formula	symmetry	system	theory	remark	result
ordered Sr$_{0.2}$Ca$_{0.8}$O	C2/m	+1.6% biaxial strain in the (001) plane	r²SCAN	-	ε(0) 16.9
Ca-Sc-Pt-Zn compound CaScPt$_2$Zn	I-4m2	-	GGA-PBEsol	-	lowest zone-centre optic mode frequency (negative when imaginary) 84.42 cm-1; phonon contribution to the basal-plane electrical resistivity at 300 K 25.04 uOhm cm; ρ$_{ph}$(300 K) along c 14.67 uOhm cm; electron-phonon coupling strength λ 0.260; electron MFP at 300 K 8.871 nm
MgHg2Zn3S6	P3m1	-	r²SCAN	without LO-TO splitting	highest phonon wavenumber at q = 0 (without LO–TO splitting) 388 cm-1
Ta-V-Mn compound TaVMn$_2$	Cmmm	-	PBEsol+DMFT	-	long-time d-shell moment in the paramagnet (maximum over sites) 0.111 Bohr magnetons; maximum instantaneous local moment of a d shell 1.847 Bohr magnetons; quasiparticle mass enhancement 1/Z 1.224
K$_3$ClBr$_2$	P-3m1	at 2 GPa	GGA-PBEsol	-	ε(0) 4.6
Ge8SiC	Imm2	-3.6% biaxial strain in the (001) plane, other dimensions held	GGA-PBEsol	-	calculated band gap E$_g$ 0.00 eV
ordered Ge$_{0.25}$Si$_{0.75}$	Pmma	+2% uniaxial strain along [100], other dimensions held	GLLB-SC	-	calculated band gap E$_g$ 0.73 eV
Cu$_3$AsSe$_3$S	R3m	-	GGA-PBEsol	-	mean atomic volume 20.2 Å³/atom
magnesium nickel antimonide MgNiSb	F-43m	on the lattice of InNiSb	r²SCAN	-	net spin moment 0.00 μ_B/atom
M'-type lutetium orthotantalate	-	-1.2% biaxial strain in the (100) plane	GGA-PBEsol	-	strain energy 2.991 meV per atom; half-trace of the in-plane stress tensor (compression negative) -3.477 GPa
AlBAs$_2$	P-4m2	-	HSE	-	calculated band gap E$_g$ 1.39 eV
MnGaP$_2$O$_8$	C2	on the lattice of AlGaP2O8	BEEF-vdW	-	maximum atom-resolved spin moment 3.649 Bohr magnetons
ordered Cd$_{0.25}$Hg$_{0.75}$Te	I-42m	-	GGA-PBEsol	-	lowest zone-centre optic mode frequency (negative when imaginary) 21.04 cm-1
tetragonal YC2	I4/mmm	+2% uniaxial strain along [110], other dimensions held	N12	-	lowest zone-centre optic mode frequency (negative when imaginary) 295.4 cm-1
scandium oxide bromide	P4/nmm	-	HSE	-	calculated band gap E$_g$ 4.78 eV
LaRh2Zn3	P6/mmm	+1% uniaxial strain along [1-100]	GGA-PBEsol	-	lowest zone-centre optic mode frequency (negative when imaginary) 85.68 cm-1